DFT results

Task: estimate the r2SCAN meta-GGA result for Cr3GaMg2S8 (R-3m, no. 166).
Answer: mean on site force constant (Mg) 114 N/m, mean on site force constant (Ga) 110 N/m, mean on site force constant (Cr) 192 N/m and mean on site force constant (S) 144 N/m

Q: What does r2SCAN meta-GGA give for chalcopyrite AlAgS2?
A: The largest Pockels coefficient is 1.90 pm/V, the largest n3r is 23.0 pm/V and the largest n3r over the permittivity along the field is 3.02 pm/V.

Task: estimate the r2SCAN meta-GGA result for GaKP4O12 (C2/m, no. 12).
Answer: energy above hull 0.0 meV/atom, cohesive energy 5.19 eV/atom and density 2.71 g/cm³
Experiment gives GaKP4O12 (monoclinic) a density of 2.55 g/cm³.

Q: What does HSE06+SOC give for NaCl-type BiLu?
A: The undoped carriers of each sign (300 K) is 6.8e+20 per cm³, the undoped carriers of each sign (600 K) is 6.9e+20 per cm³ and the undoped carriers of each sign (900 K) is 7.1e+20 per cm³.

Q: What does r2SCAN meta-GGA give for LaTeF (P-6m2, no. 187)?
A: The elastic constant (C11) is 134 GPa, the elastic constant (C12) is 65.1 GPa, the elastic constant (C13) is 36.7 GPa, the elastic constant (C33) is 123 GPa and the elastic constant (C44) is 38.8 GPa.

Task: estimate the r2SCAN+rVV10 result for SnTeSe4 (C2/m, no. 12).
Answer: energy above hull 15 meV/atom, cohesive energy 3.01 eV/atom, density 5.74 g/cm³ and formation energy with spin-orbit coupling -0.205 eV/atom

Task: estimate the r2SCAN meta-GGA result for CuPbAsO4 (P-1, no. 2) (T/K = 300).
Answer: median speed (heat carriers along the worst direction) 1.0 km/s and median lifetime (heat carriers along the worst direction) 10 ps

Task: estimate the r2SCAN meta-GGA result for WAlYO6 (P-31c, no. 163) (T/K = 600).
Answer: frequency below which heat is carried in 100 nm grains (50%) 75 cm-1 and frequency below which heat is carried in 100 nm grains (90%) 235 cm-1

Task: estimate the r2SCAN meta-GGA result for RuAg6F12 (R-3, no. 148).
Answer: mean phonon frequency 198 cm-1, Debye temperature of the mean phonon frequency 380 K, widest phonon gap 106 cm-1, zero point energy 36.9 meV/atom and isochoric specific heat at 298 K 0.438 J/(g K)

Q: What does HSE06+SOC give for GaIn2As3 (I-4m2, no. 119)?
A: The undoped Seebeck coefficient (300 K) is -676 μV/K, the undoped Seebeck coefficient (600 K) is -337 μV/K and the undoped Seebeck coefficient (900 K) is -218 μV/K.

Task: estimate the r2SCAN meta-GGA result for TlBe2(BO3)F2 (R32).
Answer: strongest infrared line 1306 cm-1, strongest infrared line's intensity 2125 km/mol, total infrared intensity 6055 km/mol and highest polar longitudinal frequency 1384 cm-1

Task: estimate the r2SCAN meta-GGA result for SnGeMoO6 (P42nm, no. 102) (T/K = 300).
Answer: frequency below which heat is carried in 100 nm grains (50%) 112 cm-1 and frequency below which heat is carried in 100 nm grains (90%) 260 cm-1

Q: What does r2SCAN+rVV10 and r2SCAN give for Mg2BaP2 (P-3m1, no. 164)?
A: The strongest infrared line is 289 cm-1, the strongest infrared line's intensity is 1587 km/mol, the total infrared intensity is 2669 km/mol and the highest polar longitudinal frequency is 372 cm-1.

Q: What does r2SCAN+U give for Mn2BaO4 (P21/m, no. 11)?
A: The rms displacement along one axis at 0 K (Ba) is 0.037 Å, the rms displacement along one axis at 0 K (Mn) is 0.040 Å and the rms displacement along one axis at 0 K (O) is 0.057 Å.

Task: estimate the r2SCAN+U and PBEsol+U result for Al4CoB2O10 (P21/c, no. 14).
Answer: electronic permittivity 3.41, ionic permittivity 5.90, refractive index 1.85, birefringence 0.030, reflectance below the gap 0.089 and electronic polarisability 15.1 Å³ per formula unit

Q: What does r2SCAN and r2SCAN+rVV10 give for Al3AsSe3 (Cm) (remark: signs depend on the cell's orientation)?
A: The electrons' part of the Pockels coefficient (r42) is 1.21 pm/V, the electrons' part of the Pockels coefficient (r11) is -1.96 pm/V, the electrons' part of the Pockels coefficient (r23) is 1.19 pm/V, the electrons' part of the Pockels coefficient (r31) is 0.95 pm/V, the electrons' part of the Pockels coefficient (r53) is 0.94 pm/V and the electrons' part of the Pockels coefficient (r51) is -0.82 pm/V.